r²SCAN predicts that Ca substituting for Y in YCuP in I41md (1 in 10) has an electronic density of states near the Fermi level (within about 0.4 eV) of 0.372 states/eV per atom.
SevenNet-l3i5 (machine-learned potential) predicts that a Mn dopant on a Fe site in AlFe$_2$B$_2$ MAB phase (1 in 10) has a substitution energy of -0.29 eV.
GGA-PBEsol gives GaMg$_2$PN$_4$ in Pmn2$_1$, no. 31 a shear modulus (VRH average) of 82.48 GPa, an aggregate Young's modulus Y (VRH) of 211.9 GPa, a VRH Poisson's ratio of 0.284, a longitudinal wave speed c$_L$ in a polycrystal of 8.412 km/s, a transverse sound velocity v$_t$ of the polycrystalline aggregate of 4.616 km/s and a Θ$_D$ (elastic) of 688.7 K.
DFT-LDA gives an AlCaSiH(11$\bar{2}$0) slab in P3m1, no. 156 (4.1 Å film) (remark: doubtful: it includes the strain energy of another functional's geometry) a surface energy per unit area of 1.13 J/m².
r2SCAN+D3(BJ)-ATM predicts that the (11-20) surface of In2O3 in R-3 (8.3 Å film) has an electron affinity (EA) of 5.40 eV. Experimentally, In2O3 (Ia-3) has an electron affinity of 4.45 eV.
PET-OMAD-S (machine-learned potential) predicts that Al$_3$PtY$_3$Si$_2$ in P$\bar{6}$2m, no. 189 (remark: without LO-TO splitting) has a highest optical phonon frequency at Γ of 340 cm-1.
rev-vdW-DF2 gives Si substituting for Se in 1T-TiSe2 in P-3m1 (1 in 18) a substitution energy of 2.85 eV.
r²SCAN predicts that a HfBa$_2$OS$_3$(010) slab in Immm, no. 71 (5.0 Å film) has a surface energy per unit area of 0.58 J/m².
PBEsol+D3(BJ) gives AuSr$_2$P in R3m, no. 160 a cell volume per atom of 29.1 Å3/atom.
r²SCAN predicts that a Rh dopant on a Zn site in kesterite CZTS (1 in 4) (remark: doubtful) has a total spin moment m$_s$ of the cell of 0.333 μB and a highest spin moment of any atom of 0.212 μB.
PBEsol+DMFT predicts that Ru$_{11}$MnLa$_6$Sb$_{12}$ in Cmm2, no. 35 has a maximum dynamically screened moment of a d shell in the paramagnetic state of 3.233 μB and a max. instantaneous d moment of 3.427 μB.
r²SCAN predicts that a B dopant on a C site (site 2 of 4) in NaC$_4$N$_3$ (sodium tricyanomethanide) in P$\bar{1}$, no. 2 (12.5% B) (remark: doubtful: the run may have ended in a false, metastable or unconverged electronic or spin state) has a total spin moment m$_s$ of the cell of 0.333 μB and a highest spin moment of any atom of 0.054 μB.
GGA-PBEsol gives Ag$_3$Pd$_4$ in I4/mmm, no. 139 a cell volume per atom of 15.4 Å3/atom.
r2SCAN+rVV10 gives a La$_6$NO$_5$(010) slab in C2/m, no. 12 (5.4 Å film) a surface energy per unit area of 1.54 J/m².
r2SCAN+rVV10 gives CoIr$_2$Sc in C2/m, no. 12 an electronic density of states near the Fermi level (within about 0.4 eV) of 0.920 states/eV per atom, a spin polarization ratio near the Fermi energy of -7.99 % and a highest spin moment of any atom of 1.986 μB.
SCAN predicts that Mg$_4$Ge$_2$SnSiN$_8$ in C2, no. 5 has an electron band mass of 0.25 m_e.
GGA-PBEsol predicts that a neutral Mo vacancy in MoW$_2$N$_3$ in P$\bar{6}$m2, no. 187 (24-atom cell) has an average nearest-neighbor outward relaxation at the defect site of 0.015 angstrom and a maximum host-atom displacement of 0.085 angstrom.
PET-OMat-S+D3(BJ) (machine-learned potential) gives Sc$_2$Sb$_2$Se$_3$S$_3$ in Pm, no. 6 a bulk modulus B$_0$ of 37 GPa.
HSE predicts that a Pt dopant on a Pd site in Cu$_{13}$Pd$_2$ in P$\bar{1}$, no. 2 (1 in 4) has an electronic density of states near the Fermi level (within about 0.4 eV) of 0.238 states/eV per atom.
r2SCAN+D3(BJ)+SOC predicts that neutral antisite Sn on the Ga sublattice in SnGa$_2$Y$_5$ in Fmmm, no. 69 (32-atom cell) has an electronic density of states near the Fermi level (within about 0.4 eV) of 0.892 states/eV per atom.
optPBE-vdW predicts that Al$_2$MoTi$_3$ in Cmmm, no. 65 (remark: doubtful: it includes the strain energy of another functional's geometry) has a formation enthalpy of -0.37 eV per atom.
HSE predicts that MnTl$_2$Cl$_2$Br$_4$ in I4/mmm, no. 139 has a cell volume per atom of 30.1 Å3/atom.
HSE predicts that MnAsSe$_4$ in P$\bar{1}$, no. 2 has a highest spin moment of any atom of 3.573 μB.
GGA-PBEsol gives Sb substituting for Si in Ga2SiS in I-42d (10% Sb) a calculated maximum gap around the Fermi energy of 1.210 eV and a calculated energy separation between the highest filled and lowest empty states of 0.000 eV.